A neutral Sn-on-Au antisite in Zr6AuSn in Pm-3, no. 200 (32-atom cell, from the pure elements) was studied in MACE-MPA-0 (machine-learned potential), where its ΔE_f equals -0.15 eV.
The (001) facet of YScSn in P4/nmm, no. 129 (8.1 Å film) was studied in BEEF-vdW (remark: doubtful: it includes the strain energy of another functional's geometry), where its surface energy γ equals 0.73 J/m².
A N atom occupying a C lattice site in V4C2PS in P-6m2, no. 187 (1 in 8) was studied in r²SCAN+D3(BJ)-ATM, where its ΔE_sub equals -0.84 eV.
Within HSE06 hybrid DFT, ZnAs4 in P21/c (remark: doubtful: it includes the strain energy of another functional's geometry) is found to have an E_f of -0.09 eV atom⁻¹.